{"formula": "an isolated pair of neutral Hg and Pb atoms", "case": "lowest electronic state found, relative to the separate atoms", "xc": "scalar-relativistic MP2", "remark": "not checked against measurements; lacks spin-orbit coupling, which matters here", "interaction energy (1.2 Å apart) [eV]": 177.0, "interaction energy (1.3 Å apart) [eV]": 116.4, "interaction energy (1.4 Å apart) [eV]": 75.82, "interaction energy (1.5 Å apart) [eV]": 49.23, "interaction energy (1.6 Å apart) [eV]": 31.88, "interaction energy (1.8 Å apart) [eV]": 13.06}
{"formula": "an isolated pair of neutral C and Ca atoms", "case": "lowest electronic state found, relative to the separate atoms", "xc": "scalar-relativistic PBE0", "remark": "not checked against measurements", "interaction energy (1.4 Å apart) [eV]": 2.748, "interaction energy (1.5 Å apart) [eV]": 1.389, "interaction energy (1.6 Å apart) [eV]": 0.497, "interaction energy (1.8 Å apart) [eV]": -0.984, "interaction energy (2 Å apart) [eV]": -2.080}
{"formula": "isolated Cu⁰–Sn⁰ atom pair", "case": "lowest potential curve found, separated-atom asymptote set to zero", "xc": "scalar-relativistic PBE0", "remark": "not checked against measurements", "interaction energy (2.2 Å apart) [eV]": -1.625}
{"formula": "isolated Kr⁰–La⁰ atom pair", "case": "lowest potential curve found, separated-atom asymptote set to zero", "xc": "scalar-relativistic MP2", "remark": "not checked against measurements", "interaction energy (3 Å apart) [eV]": 0.321, "interaction energy (3.25 Å apart) [eV]": 0.194, "interaction energy (3.5 Å apart) [eV]": 0.141}
{"formula": "an isolated pair of neutral Ni and Sb atoms", "case": "lowest electronic state found, relative to the separate atoms", "xc": "scalar-relativistic ωB97M-V", "remark": "not checked against measurements", "interaction energy (0.3 Å apart) [eV]": 8858.3, "interaction energy (0.35 Å apart) [eV]": 5959.9, "interaction energy (0.4 Å apart) [eV]": 4166.5, "interaction energy (0.45 Å apart) [eV]": 2995.4, "interaction energy (0.5 Å apart) [eV]": 2139.3, "interaction energy (0.6 Å apart) [eV]": 1140.5}
{"formula": "isolated C⁰–Y⁰ atom pair", "case": "lowest potential curve found, separated-atom asymptote set to zero", "xc": "scalar-relativistic LDA", "remark": "not checked against measurements", "interaction energy (1.5 Å apart) [eV]": -2.060, "interaction energy (1.6 Å apart) [eV]": -3.448}
{"formula": "isolated He⁰–Bi⁰ atom pair", "case": "lowest potential curve found, separated-atom asymptote set to zero", "xc": "scalar-relativistic PBE0", "remark": "not checked against measurements", "interaction energy (0.35 Å apart) [eV]": 779.2, "interaction energy (0.4 Å apart) [eV]": 553.8, "interaction energy (0.45 Å apart) [eV]": 402.9, "interaction energy (0.5 Å apart) [eV]": 299.8}
{"formula": "isolated V⁰–Re⁰ atom pair", "case": "lowest potential curve found, separated-atom asymptote set to zero", "xc": "scalar-relativistic r2SCAN", "remark": "not checked against measurements", "interaction energy (0.7 Å apart) [eV]": 662.5, "interaction energy (0.8 Å apart) [eV]": 371.4, "interaction energy (0.9 Å apart) [eV]": 212.0}
{"formula": "isolated Cu⁰–Rb⁰ atom pair", "case": "lowest potential curve found, separated-atom asymptote set to zero", "xc": "scalar-relativistic LDA", "remark": "not checked against measurements", "interaction energy (0.6 Å apart) [eV]": 962.2, "interaction energy (0.7 Å apart) [eV]": 543.7, "interaction energy (0.8 Å apart) [eV]": 305.6, "interaction energy (0.9 Å apart) [eV]": 179.6, "interaction energy (1 Å apart) [eV]": 109.7, "interaction energy (1.1 Å apart) [eV]": 68.73}
{"formula": "isolated Rb⁰–Hg⁰ atom pair", "case": "lowest potential curve found, separated-atom asymptote set to zero", "xc": "scalar-relativistic r2SCAN", "remark": "not checked against measurements", "interaction energy (0.8 Å apart) [eV]": 670.0, "interaction energy (0.9 Å apart) [eV]": 413.4, "interaction energy (1 Å apart) [eV]": 260.0, "interaction energy (1.1 Å apart) [eV]": 167.6, "interaction energy (1.2 Å apart) [eV]": 110.6, "interaction energy (1.3 Å apart) [eV]": 74.41}
{"formula": "isolated Kr⁰–Tl⁰ atom pair", "case": "lowest potential curve found, separated-atom asymptote set to zero", "xc": "scalar-relativistic PBE0", "remark": "not checked against measurements", "interaction energy (0.35 Å apart) [eV]": 9951.6, "interaction energy (0.4 Å apart) [eV]": 6876.0, "interaction energy (0.45 Å apart) [eV]": 4846.2, "interaction energy (0.5 Å apart) [eV]": 3450.9, "interaction energy (0.6 Å apart) [eV]": 1867.1, "interaction energy (0.7 Å apart) [eV]": 1094.2}
{"formula": "isolated Be⁰–K⁰ atom pair", "case": "lowest potential curve found, separated-atom asymptote set to zero", "xc": "scalar-relativistic PBE0", "remark": "not checked against measurements", "interaction energy (0.3 Å apart) [eV]": 834.5, "interaction energy (0.35 Å apart) [eV]": 583.7, "interaction energy (0.4 Å apart) [eV]": 420.4, "interaction energy (0.45 Å apart) [eV]": 312.2, "interaction energy (0.5 Å apart) [eV]": 239.0, "interaction energy (0.6 Å apart) [eV]": 151.6}
{"formula": "isolated Al⁰–Ge⁰ atom pair", "case": "lowest potential curve found, separated-atom asymptote set to zero", "xc": "scalar-relativistic Hartree-Fock", "remark": "not checked against measurements", "interaction energy (0.5 Å apart) [eV]": 831.7, "interaction energy (0.6 Å apart) [eV]": 490.2, "interaction energy (0.7 Å apart) [eV]": 284.9, "interaction energy (0.8 Å apart) [eV]": 168.3, "interaction energy (0.9 Å apart) [eV]": 104.2, "interaction energy (1 Å apart) [eV]": 67.71}
{"formula": "an isolated pair of neutral Hg and Tl atoms", "case": "lowest electronic state found, relative to the separate atoms", "xc": "scalar-relativistic MP2", "remark": "not checked against measurements; lacks spin-orbit coupling, which matters here", "interaction energy (2 Å apart) [eV]": 5.497, "interaction energy (2.2 Å apart) [eV]": 2.010, "interaction energy (2.4 Å apart) [eV]": 0.553, "interaction energy (2.6 Å apart) [eV]": -0.028, "interaction energy (2.8 Å apart) [eV]": -0.233}
{"formula": "isolated S⁰–Nb⁰ atom pair", "case": "lowest potential curve found, separated-atom asymptote set to zero", "xc": "scalar-relativistic Hartree-Fock", "remark": "not checked against measurements", "interaction energy (1.8 Å apart) [eV]": 0.276, "interaction energy (2 Å apart) [eV]": -2.015}
{"formula": "isolated Te⁰–Hg⁰ atom pair", "case": "lowest potential curve found, separated-atom asymptote set to zero", "xc": "scalar-relativistic MP2", "remark": "not checked against measurements", "interaction energy (2.6 Å apart) [eV]": -0.166}
{"formula": "isolated Mg⁰–Ge⁰ atom pair", "case": "lowest potential curve found, separated-atom asymptote set to zero", "xc": "scalar-relativistic CCSD(T)", "remark": "not checked against measurements", "interaction energy (1.8 Å apart) [eV]": 3.016, "interaction energy (2 Å apart) [eV]": 0.775, "interaction energy (2.2 Å apart) [eV]": -0.301, "interaction energy (2.4 Å apart) [eV]": -0.729}
{"formula": "an isolated pair of neutral Be and Au atoms", "case": "lowest electronic state found, relative to the separate atoms", "xc": "scalar-relativistic LDA", "remark": "not checked against measurements", "interaction energy (1.6 Å apart) [eV]": -1.164, "interaction energy (1.8 Å apart) [eV]": -2.778}
{"formula": "isolated H⁰–Ga⁰ atom pair", "case": "lowest potential curve found, separated-atom asymptote set to zero", "xc": "scalar-relativistic CCSD(T)", "remark": "not checked against measurements", "interaction energy (0.05 Å apart) [eV]": 6094.8, "interaction energy (0.07 Å apart) [eV]": 3830.8, "interaction energy (0.1 Å apart) [eV]": 2253.9, "interaction energy (0.125 Å apart) [eV]": 1580.5, "interaction energy (0.15 Å apart) [eV]": 1159.7, "interaction energy (0.2 Å apart) [eV]": 672.4}
{"formula": "an isolated pair of neutral Rb and Tl atoms", "case": "lowest electronic state found, relative to the separate atoms", "xc": "scalar-relativistic ωB97M-V", "remark": "not checked against measurements; lacks spin-orbit coupling, which matters here", "interaction energy (3 Å apart) [eV]": -0.097}
{"formula": "isolated Mg⁰–Tc⁰ atom pair", "case": "lowest potential curve found, separated-atom asymptote set to zero", "xc": "scalar-relativistic Hartree-Fock", "remark": "not checked against measurements", "interaction energy (0.2 Å apart) [eV]": 9591.0, "interaction energy (0.25 Å apart) [eV]": 5895.3, "interaction energy (0.3 Å apart) [eV]": 3843.4, "interaction energy (0.35 Å apart) [eV]": 2647.0, "interaction energy (0.4 Å apart) [eV]": 1905.2, "interaction energy (0.45 Å apart) [eV]": 1398.0}
{"formula": "isolated C⁰–Ne⁰ atom pair", "case": "lowest potential curve found, separated-atom asymptote set to zero", "xc": "scalar-relativistic Hartree-Fock", "remark": "not checked against measurements", "interaction energy (0.7 Å apart) [eV]": 54.80, "interaction energy (0.8 Å apart) [eV]": 31.79, "interaction energy (0.9 Å apart) [eV]": 19.18, "interaction energy (1 Å apart) [eV]": 12.14, "interaction energy (1.1 Å apart) [eV]": 8.101, "interaction energy (1.2 Å apart) [eV]": 5.664}
{"formula": "isolated Cu⁰–Ga⁰ atom pair", "case": "lowest potential curve found, separated-atom asymptote set to zero", "xc": "scalar-relativistic Hartree-Fock", "remark": "not checked against measurements", "interaction energy (0.6 Å apart) [eV]": 771.4, "interaction energy (0.7 Å apart) [eV]": 452.8, "interaction energy (0.8 Å apart) [eV]": 268.8, "interaction energy (0.9 Å apart) [eV]": 164.4, "interaction energy (1 Å apart) [eV]": 99.08, "interaction energy (1.1 Å apart) [eV]": 60.26}
{"formula": "isolated Li⁰–Ca⁰ atom pair", "case": "lowest potential curve found, separated-atom asymptote set to zero", "xc": "scalar-relativistic r2SCAN", "remark": "not checked against measurements", "interaction energy (2.2 Å apart) [eV]": 0.836, "interaction energy (2.4 Å apart) [eV]": 0.420, "interaction energy (2.6 Å apart) [eV]": 0.137, "interaction energy (2.8 Å apart) [eV]": -0.183, "interaction energy (3 Å apart) [eV]": -0.363}
{"formula": "isolated Cu⁰–Rh⁰ atom pair", "case": "lowest potential curve found, separated-atom asymptote set to zero", "xc": "scalar-relativistic PBE0", "remark": "not checked against measurements", "interaction energy (0.7 Å apart) [eV]": 575.8, "interaction energy (0.8 Å apart) [eV]": 335.2, "interaction energy (0.9 Å apart) [eV]": 203.7, "interaction energy (1 Å apart) [eV]": 126.0, "interaction energy (1.1 Å apart) [eV]": 78.01, "interaction energy (1.2 Å apart) [eV]": 48.13}
{"formula": "an isolated pair of neutral Cu and Ta atoms", "case": "lowest electronic state found, relative to the separate atoms", "xc": "scalar-relativistic LDA", "remark": "not checked against measurements; lacks spin-orbit coupling, which matters here", "interaction energy (1 Å apart) [eV]": 140.8, "interaction energy (1.1 Å apart) [eV]": 84.79, "interaction energy (1.2 Å apart) [eV]": 50.99, "interaction energy (1.3 Å apart) [eV]": 30.49, "interaction energy (1.4 Å apart) [eV]": 18.01, "interaction energy (1.5 Å apart) [eV]": 10.34}
{"formula": "isolated Ar⁰–Br⁰ atom pair", "case": "lowest potential curve found, separated-atom asymptote set to zero", "xc": "scalar-relativistic CCSD(T)", "remark": "not checked against measurements", "interaction energy (2.6 Å apart) [eV]": 0.370, "interaction energy (2.8 Å apart) [eV]": 0.151, "interaction energy (3 Å apart) [eV]": 0.047}
{"formula": "isolated Mn⁰–Rh⁰ atom pair", "case": "lowest potential curve found, separated-atom asymptote set to zero", "xc": "scalar-relativistic CCSD(T)", "remark": "not checked against measurements; less sure, as one determinant describes the pair poorly", "interaction energy (1.5 Å apart) [eV]": 7.547}
{"formula": "isolated Ca⁰–Br⁰ atom pair", "case": "lowest potential curve found, separated-atom asymptote set to zero", "xc": "scalar-relativistic r2SCAN", "remark": "not checked against measurements", "interaction energy (2 Å apart) [eV]": -1.274, "interaction energy (2.2 Å apart) [eV]": -3.275}
{"formula": "an isolated pair of neutral Ti and In atoms", "case": "lowest electronic state found, relative to the separate atoms", "xc": "scalar-relativistic MP2", "remark": "not checked against measurements", "interaction energy (0.3 Å apart) [eV]": 7171.0, "interaction energy (0.35 Å apart) [eV]": 4827.8, "interaction energy (0.4 Å apart) [eV]": 3381.8, "interaction energy (0.45 Å apart) [eV]": 2445.8, "interaction energy (0.5 Å apart) [eV]": 1820.1, "interaction energy (0.6 Å apart) [eV]": 1028.3}
{"formula": "isolated Au⁰–Bi⁰ atom pair", "case": "lowest potential curve found, separated-atom asymptote set to zero", "xc": "scalar-relativistic r2SCAN", "remark": "not checked against measurements", "interaction energy (1 Å apart) [eV]": 411.0, "interaction energy (1.1 Å apart) [eV]": 264.1}
{"formula": "isolated P⁰–Ar⁰ atom pair", "case": "lowest potential curve found, separated-atom asymptote set to zero", "xc": "scalar-relativistic ωB97M-V", "remark": "not checked against measurements", "interaction energy (1.6 Å apart) [eV]": 7.141, "interaction energy (1.8 Å apart) [eV]": 3.775, "interaction energy (2 Å apart) [eV]": 2.357, "interaction energy (2.2 Å apart) [eV]": 1.765, "interaction energy (2.4 Å apart) [eV]": 1.192, "interaction energy (2.6 Å apart) [eV]": 0.647}